## gaseous SiI(NMe2)2⁺, singlet, cation of: bis(dimethylamido)iodosilicon
ωB97X-D3(BJ) results
Si-I distance: 2.336 Å
Si-N distance (center to ligand): 1.654 Å
I-Si-N angle: 119 degrees
N-Si-N angle: 122 degrees

## the transition state of the gas-phase ligand exchange SiH2I2 + AlH3 → SiH3I + AlH2I, singlet path
ωB97X-D3(BJ) results
Si-I distance (breaking bond): 2.62 Å
Si-I Mayer bond order (breaking bond): 0.78
Al-H distance (breaking bond): 1.66 Å
Al-H Mayer bond order (breaking bond): 0.47
Si-H distance (forming bond): 1.71 Å
Si-H Mayer bond order (forming bond): 0.43

## gas-phase ligand-exchange TS for TiI4 + SiH2Cl2 → TiClI3 + SiH2ClI, singlet PES
ωB97X-D3(BJ) results
Si-I distance (forming bond): 2.73 Å
Si-I Mayer bond order (forming bond): 0.63

## gas-phase ligand-exchange TS for MoI4 + Si2H6 → MoHI3 + SiH3SiH2I, on the triplet potential energy surface
ωB97X-V results
Si-I distance (forming bond): 2.90 Å
Si-I Mayer bond order (forming bond): 0.45